Simulation summary

Si, (Pt$_{Si}$ + Sn$_{Si}$) complex, q = +1, S = 1/2, approximate Cs symmetry | HSE06 | net spin on all the Pt atoms 0.18 electrons | net spin on all the Si atoms 0.81 electrons | net spin on all the Sn atoms 0.01 electrons